Simulation summary

With B3LYP-D4/C-PCM with 12 explicit outer waters, we obtain for [TaO(OH)5]²⁻ in aqueous solution (S = 0 state in an octahedral environment) a mean Ta=O distance of 1.820 Å, a mean Ta–O(hydroxido) bond length of 2.071 Å, an average number of hydrogen bonds donated to outer-sphere water molecules of 4 and a mean number of hydrogen bonds donated to the solute by outer-shell water molecules of 9.7.